When the Σ37 (743)[-111] symmetric tilt grain boundary in diamond-cubic Si is calculated with r²SCAN (remark: not checked against measurements; may depend on the cell's size), the work of separation relative to the crystal's relaxed free surfaces is 2.39 J/m².